compound & symmetry & case & theory & E_vac − E_VBM [eV] \\
\hline
tetragonal CdSiN2 & I-42d & (102)-oriented surface, terminated by N over Cd2Si2N2, from the bulk band edges & HSE06 & 6.51 \\
rhombohedral calcium gallium arsenide CaGa2As2 & R-3m & (10-11)-oriented surface, terminated by a half layer of Ca over As, from the bulk band edges & r2SCAN & 2.59 \\
V2O3 & Iba2 & (110) surface, ending in O over VO, from the bulk band edges & HSE06 & 5.08 \\
monoclinic cesium potassium iron oxide Cs2K4Fe2O5 & C2/m & (11-1)-oriented surface, terminated by Cs over K, from the bulk band edges & HSE06 & 2.20 \\
trigonal calcium iridium phosphide CaIr2P2 & P3_221 & (10-11)-oriented surface, terminated by P over Ir, from the bulk band edges & r2SCAN & 4.68 \\
cubic double perovskite barium yttrium niobate & - & (110)-oriented surface, terminated by 2 O over Ba2YNbO2, from the bulk band edges & HSE06 & 6.57 \\
monoclinic sodium lithium aluminum fluoride Na2LiAlF6 & P2_1/c & (010)-oriented surface, terminated by F over F, from the bulk band edges & HSE06 & 10.90 \\
orthorhombic magnesium metaniobate (MgNb2O6) & Pbcn & (010)-oriented surface, terminated by 6 O over Mg, from the bulk band edges & r2SCAN & 7.78 \\
hexagonal aluminium selenite (Al2(SeO3)3) & P6_3/m & (10-10)-oriented surface, terminated by O over Se and 2 O, from the bulk band edges & r2SCAN & 8.30 \\
monoclinic C3H4KN7O & P2_1 & (100)-oriented surface, terminated by 2 H over CN (out of CH2N), a half layer of N4O2, C, 2 H (out of CH2N) and C, from the bulk band edges & HSE06 & 6.61 \\
monoclinic Ag2CdGeTe3Se & Cm & (010)-oriented surface, terminated by CdGeTeSe over AgTe, from the bulk band edges & r2SCAN+rVV10 & 5.23 \\
trirutile Ta2VO6 & - & (001)-oriented surface, terminated by a half layer of VO2 over TaO2, from the bulk band edges & r2SCAN+U & 4.24 \\